According to HSE06+D3, C6H8N10O10 (No. 2) (pressurized to 6 GPa) has a distance from H to its farthest first-shell neighbor of 1.026 Å and a ΔV/V_0 of -17.33 %. According to r²SCAN, BaCa2Cu2Si2 (R-3m) (on the lattice of BaCa2Cu2Ga2) has a nearest-neighbor distance averaged over all atoms of 2.795 Å and an average of the 3 shortest interatomic distances from the Si site of 2.533 Å. According to r2SCAN+rVV10, InAl4PSb4 (No. 82) (pressurized to 1 GPa) has a computed band gap of 1.43 eV. At the HSE level, BaCuO2 (barium cuprate) (No. 129) shows a largest local spin magnetic moment μ_spin of 0.746 μ_B.